- CdHg2In3Sb3Te3 [Cm, No. 8]: LDA (remark: doubtful: it includes the strain energy of another functional's geometry) E_form -0.14 eV per atom